Calculated properties

r2SCAN gives YScB12 in #123 an intraband plasma frequency of 4.62 eV, an RMS Fermi velocity of 7.29 ×10⁵ m/s, a ρλ of 17.6 ×10⁻¹⁶ Ω m², a lowest plasma frequency ωp of 4.34 eV, a maximum plasma frequency of 4.75 eV and a product of bulk resistivity and mean free path (ρ0λ) along the optimal axis of 16.5 ×10⁻¹⁶ Ω m².

r2SCAN gives anti-ThCr2Si2-type Er2BiO2 in I4/mmm an occupation n_2p per O atom of 4.9 and a mean energy of the filled oxygen 2p states measured from the Fermi level of -5.06 eV.

r2SCAN+rVV10 gives AgCu2GaTe4 in #121 a Vzz(Ag) of 1.41 ×10²¹ V/m², an asymmetry parameter η of the Ag EFG tensor of 0.00, a Vzz(Cu) of -0.15 ×10²¹ V/m², an asymmetry parameter η of the Cu EFG tensor of 0.00, an absolute value of eQV_zz/h at the copper nucleus of 0.787 MHz and a highest Cu NQR frequency of 0.394 MHz.

r2SCAN + spin-orbit coupling gives Ga2Si2O7 in #14 an energy separation of the spin-split valence bands of 0.00 meV, a valence-band spin-splitting coefficient α of 0.00 eV Å, a spin-splitting energy ΔE (CB) of 0.00 meV and a SOC-induced spin-splitting parameter α (conduction band) of 0.00 eV Å.

r2SCAN gives Ba2PtTiO6 in #225 a K/μ of 1.82, a speed of longitudinal sound waves of 6.29 km/s, a vt of 3.54 km/s, a mean sound speed of 3.94 km/s, a Debye temperature (ΘD) of 500 K and a minimum phonon thermal conductivity of 1.4 W m-1 K-1.

r2SCAN+rVV10 gives C8H8O3 in P-1 a computed smallest direct band-gap energy Eg,dir of 2.97 eV.

r2SCAN+rVV10 gives C10H12INO6S in #1 an electron band mass of 5.60 m₀.

r2SCAN gives La5Cu2Ge in #140 a G-modulus of 16.1 GPa, a Young's modulus E of 43.1 GPa, a lateral contraction ratio ν of 0.34, a theoretical density of 6.70 g/cm^3, a B of 44.5 GPa and a universal anisotropy index (5G_V/GR + KV/KR − 6) of 0.05.

r2SCAN predicts that TiNbMoCo in #216 has an enthalpy of formation of -0.16 eV per atom.

HSE06 gives TlAgSe in Pnma a computed energy gap of 1.15 eV.

r2SCAN+rVV10 predicts that C8H4O4Zn in #14 has a K/μ of 1.95, a speed of longitudinal sound waves of 3.75 km/s, a vt of 2.07 km/s, a mean sound speed of 2.30 km/s, a Debye temperature (ΘD) of 315 K and a minimum phonon thermal conductivity of 0.92 W m-1 K-1.

r2SCAN gives LaPt2GaAl in P4/nmm a real permittivity ε′ at 633 nm of -4.8 and an imaginary part of the dielectric function at 633 nm of 13.

r2SCAN predicts that HfNbMoIr in F-43m has an ε2 at 0.5 eV excluding the intraband (Drude) term of 34, an ε2 at 0.75 eV excluding the intraband (Drude) term of 35, an ε2 at 1 eV excluding the intraband (Drude) term of 45, an ε2 at 1.25 eV excluding the intraband (Drude) term of 34, an ε2 at 1.5 eV excluding the intraband (Drude) term of 34 and an ε2 at 2 eV excluding the intraband (Drude) term of 30.

r2SCAN predicts that V2W3Mo3 in Immm has an occupation n_3d per V atom of 3.9, a mean energy of the filled vanadium 3d states measured from the Fermi level of -1.57 eV, an occupation n_5d per W atom of 4.9, a mean energy of the filled tungsten 5d states measured from the Fermi level of -2.80 eV, an occupation n_4d per Mo atom of 5.3 and a mean energy of the filled molybdenum 4d states measured from the Fermi level of -2.78 eV.

r2SCAN predicts that NiPt4Cu in #123 has an elastic stiffness constant C11 of 400 GPa, an elastic stiffness constant C12 of 148 GPa, an elastic stiffness constant C13 of 198 GPa, an elastic stiffness constant C33 of 291 GPa, an elastic stiffness constant C44 of 104 GPa and an elastic stiffness constant C66 of 68.6 GPa.

r2SCAN gives Mn3Rh4Sn in I4/mmm a reflectivity at 450 nm of 43 %, a reflectivity at 550 nm of 52 %, a reflectivity at 633 nm of 53 % and a reflectivity at 650 nm of 53 %.